Calculated properties

With transition-state theory with Eckart tunneling on ωB97M-V//ωB97X-D3(BJ), we obtain for the gas-phase ligand exchange Pt(acac)2 + SiH2Cl2 → Pt(acac)Cl + SiH2ClOC(CH3)(CHC(CH3)(O)) (acac: acetylacetonate) (remark: not checked against measurements) a base-10 logarithm of the high-pressure-limit probability of reaction per collision at 100 °C of -20.3, a base-10 logarithm of the high-pressure-limit probability of reaction per collision at 200 °C of -17.1, a base-10 logarithm of the high-pressure-limit probability of reaction per collision at 300 °C of -15.1 and a base-10 logarithm of the high-pressure-limit probability of reaction per collision at 400 °C of -13.7.
With rev-vdW-DF2, we obtain for the reaction Ru(cymene)(chd)* → Ru(cyclo[C(CH(CH3)2)CHCHC(CH2)CHCH])(chd)* + H* on Ru(0001) precovered with 5.0 H per nm² (1.59 nm² cell, chd: 1,3-cyclohexadiene, cymene: p-cymene) (remark: this method missed its lab check on clean surfaces' barriers; the search may have missed a lower arrangement of the layer) a reaction barrier measured from the adsorbed reactant of 0.34 eV and a transition-state energy relative to that on the clean surface, both referenced to the gas phase of 0.11 eV.
Calculations on substitutional Pt on the Zr site (PtZr) in monoclinic zirconia (P2_1/c, monoclinic) (atoms exchanged with reservoirs of the pure elements) with rev-vdW-DF2 with HSE06 band edges (remark: not checked against measurements) yield a formation energy with the Fermi level at midgap of 10.12 eV and a most stable charge state with the Fermi level at midgap of 0.00 e.
Calculations on the bcc Mo(110) / 3.6 O atoms per nm² / bcc Mo(110) junction (listed from the bottom up, close-packed rows parallel) with r2SCAN (remark: this method missed its lab check; an idealized interface) yield a W_sep,min of 4.58 J/m^2.
With r2SCAN, we obtain for F-doped amorphous In-Ga-O (one F_O, In:Ga = 1:1) (first shell of the O site before the defect is introduced: Ga at 1.83 Å, In at 2.11 and 2.16 Å) (remark: a learned potential made the glass; not checked against measurements; one site in one model) an O-vacancy filling reaction energy vs. ½F2 (q_empty = 0, q_filled = +1, E_F at CBM, favorable below zero) of -4.82 eV and an O-vacancy filling reaction energy vs. ½F2 (q_empty = +2, q_filled = +1, E_F at CBM, favorable below zero) of -5.25 eV.
With rev-vdW-DF2, we obtain for a 2-atom Cu cluster on monolayer MoTe2 (lowest form found, unreacted with the surface) (remark: the same calculation in r2SCAN+rVV10 missed its lab check) a −E_form per atom of the adsorbed cluster, relative to isolated adatoms (positive = stable) of 0.40 eV, an E_(N−1) + E_1 − E_N (adsorbed clusters and isolated adatom) of 0.81 eV, a formation energy per atom relative to the bulk metal of 1.84 eV and an average binding energy per atom of the supported cluster, free-atom reference (positive = bound) of 1.76 eV.
With r2SCAN on r2SCAN+rVV10 geometries, we obtain for an Al atom (in C4H10AlO; bonded to O and C, and to 2 Rh of the surface) of reacted AlMe2(OiPr) (split into C4H10AlO (on Rh) and CH3 (on Rh)) on bare Rh(111) (coverage 1.01 per nm²) (remark: other products may be lower) a Bader effective charge of aluminum in the ground state of 2.16 e, a QTAIM charge of Al in the presence of the core hole, including the hole's charge of 1.62 e and an increase in the adsorbate's Bader electron population with the core hole (an overestimate of the charge transfer) of 1.38.
With HSE06 on r2SCAN geometries, we obtain for an In atom (bonded to 6 O; 3.83 Å from the defect) at an O vacancy holding one H (charge -1; as H on metal; the missing O was bonded to 4 In; nearest metals In at 1.9 Å, In at 2.0 Å, In at 2.3 Å, In at 2.3 Å and Ga at 3.5 Å) in amorphous In-Ga-Zn oxide (In:Ga:Zn = 3:1:2) (remark: such values missed their lab check, which had only other elements; a learned potential made the glass; metals trap two of the electrons, and in HSE06 such forms are almost never as stable as charge +1; the sign means little, as η is near 1) a C_Q (e²qQ/h) of ¹¹⁵In of 125 MHz.
With HSE06, we obtain for a vacancy of B in cubic BAs (F-43m) (net spin 1 μB at charge -2 and 0 μB at charge -3) (remark: the carrier changes its orbital on the way; such barriers missed their lab check, and real ones can be far lower) a classical e⁻ capture barrier (CCD curve crossing, q_initial = -2) of 0.05 eV and an electron capture barrier from Marcus theory (initial charge state -2) of 0.05 eV.
Calculations on a Zn atom (bonded to 4 O; to 5 O without the defect; 3.23 Å from the defect) at an O vacancy holding one H (charge -1; as H on metal; the missing O was bonded to 3 Ga; nearest metals Ga at 1.8 Å, Ga at 2.0 Å, Ga at 2.3 Å, In at 2.8 Å and Ga at 2.9 Å) in amorphous oxide with a metal composition of In:Ga:Zn = 1:4:1 with r2SCAN (remark: such values missed their lab check; a learned potential made the glass; metals trap two of the electrons, and in HSE06 such forms are almost never as stable as charge +1; includes a lasting rearrangement of the glass) yield a zinc-67 quadrupolar coupling C_Q of 18.1 MHz and an electric field gradient asymmetry parameter of 0.83.
With LAK on r2SCAN geometries, we obtain for Sn-substituted 3C-SiC (F-43m, 1.56% of the C sublattice, dopant concentration 7.6×10²⁰ cm⁻³) (periodic dopants in charge state q = 0, undoped lattice parameters from r2SCAN, w/o SOC) (remark: not checked against measurements) a calculated undoped host band gap of 2.134 eV.
Calculations on gallium-I (geometry optimized at the r²SCAN level, axis convention a < c < b) with r2SCAN yield an areal ballistic conductance for transport normal to the (111) plane of 0.451 ×10¹⁵ S/m².